Computed values

formula, symmetry, functional, result, observed
"Si: the Si(001) surface with 4 O added, structure 82583e", -, PBEsol, energy difference ΔE with respect to the starting configuration -1.54 eV, -
BiCl₃, R3̄, HSE06+D3, "computed smallest direct band-gap energy Eg,dir 4.13 eV; volumetric mass density 4.32 g cm⁻³; energy relative to the most stable decomposition products 25 meV atom⁻¹", BiCl3 (Pna21): density 4.75 g/cm³ (printed as specific gravity)
"low quartz (SiO₂) incorporating an additional 2 B and 3 O (defect charge −2, geometry 416804)", -, DFT-r2SCAN, energy difference ΔE with respect to the starting configuration -2.49 eV, -
Na₂O₂Zn, Ibam, DFT-r2SCAN, net magnetization 0.0 μB per atom, -